| compound | symmetry | system | theory | remark | ¹⁹³Ir isotropic hyperfine parameter a [MHz] |
|---|---|---|---|---|---|
| monoclinic HfO2 | - | Ir interstitial, charge 0, spin 1/2, about C1 symmetry, nucleus: Ir with 4 O at 2.07 to 2.47 Å and 4 Hf at 2.51 to 2.83 Å, part of the defect and with the most spin | DD-PBE0 on HSE06 geometries | transition-metal guests' couplings missed their lab check; this charge is never the stable one; much of the isotropic part may be the PAW potential's error; the PAW potential made test molecules' isotropic parts too large; the orbital term is left out, and may be large; the isotropic part lacks core polarization | 201 |
| zinc-blende GaAs | F-43m | Ir on Ga's site, charge 0, spin 1, about Cs symmetry, nucleus: Ir with 4 As at 2.38 to 2.41 Å, part of the defect and with the most spin | HSE06 hybrid DFT | transition-metal guests' couplings missed their lab check; the ground state is unsure; much of the isotropic part may be the PAW potential's error; the PAW potential made test molecules' isotropic parts too large; the orbital term is left out, and may be large; the isotropic part lacks core polarization; in a test radical the isotropic part was over 25% off the all-electron value | -36.3 |